Computed values

r²SCAN run on underdense amorphous InGaZnO4 of density 5.53 g/cm³, 96 O atoms, defect-free, quenched sample 2 (remark: not checked against measurements; a learned potential made the glass) finished: site-averaged initial-state O 1s core-electron binding energy (CEBE) shift in the 1 In + 1 Ga + 2 Zn coordination environment (10 sites, zero at the mean of all O) = 0.06 eV
r²SCAN run on non-crystalline In–Ga–Zn oxide with [In]:[Ga]:[Zn] = 5:1:3, 10 O atoms (those within 4 Å of the defect) at an O vacancy (charge +2; the missing O was bonded to 2 In and 2 Zn; nearest metals In at 2.4 Å, Zn at 2.5 Å, Zn at 2.5 Å, In at 2.7 Å and Zn at 3.0 Å) (remark: not checked against measurements; a learned potential made the glass; without the cell's charged background, about 0.2 eV higher per unit of positive charge) finished: average initial-state O 1s BE shift vs. the same atoms in the defect-free cell = 0.36 eV
PBEsol on HSE06 geometries run on amorphous Al2O3 on the (11-20) surface of ZnO, model's 2 O atoms bonded to three Zn in the ZnO in a stack (remark: atoms' shifts narrowly missed their lab check; one small model of the interface) finished: mean initial-state O 1s BE shift vs. the mean line inside the ZnO = -0.85 eV, minimum initial-state O 1s core-level shift relative to the mean line inside the ZnO = -0.94 eV, maximum oxygen 1s binding-energy shift neglecting final-state relaxation, relative to the ZnO-interior mean = -0.75 eV
r²SCAN run on non-crystalline Ga-Zn oxide of metal composition Ga:Zn = 1:1, 12 O atoms (those within 4 Å of the defect) at an O vacancy (charge 0; the missing O was bonded to 1 Ga and 3 Zn; nearest metals Ga at 1.6 Å, Zn at 1.8 Å, Zn at 2.5 Å, Zn at 2.7 Å and Ga at 3.6 Å) (remark: not checked against measurements; a learned potential made the glass) finished: average initial-state O 1s BE shift vs. the same atoms in the defect-free cell = 0.01 eV